First-principles data

| Crystal | Symmetry | Method | Result |
|---|---|---|---|
| K3Bi3ZrS8 | No. 166 | r2SCAN+rVV10 | calculated E_g^dir 2.37 eV; calculated energy gap including spin-orbit interaction 1.61 eV |
| Ba8Ag2Ga | No. 12 | r²SCAN | formation energy from the elements -0.14 eV atom⁻¹ |
| La3AsS2 | No. 71 | r2SCAN+rVV10 | bulk modulus K 81 GPa |
| Sc5Cu2Ga5 | No. 12 | r²SCAN | worst-axis ρ_0λ 24.8 ×10⁻¹⁶ Ω m² |
| AgTi4(PO4)6 | No. 2 | HSE06 | calculated E_g^dir 1.31 eV |
| Y2Pd5Ge3 | No. 36 | r²SCAN | calculated energy gap 0.00 eV |
| HfRhAl | Pnma | r²SCAN | Hf 5d electron count per atom (filled states) 2.9; occupied Hf 5d band center relative to the Fermi level -2.80 eV; Rh 4d electron count per atom (filled states) 8.4; occupied Rh 4d band center relative to the Fermi level -3.35 eV; Al 3p electron count per atom (filled states) 2.3; occupied Al 3p band center relative to the Fermi level -3.42 eV |
| Ca2RhSnGe | C2/m | r²SCAN | unscreened plasma energy of the conduction electrons 2.93 eV; minimum unscreened ħω_p over polarizations 1.77 eV; lowest plasmon energy 13.53 eV; solar absorptance of an opaque sample 51 %; T_vis of a 10 nm film 31 %; hyperbolic window width 0.01 eV |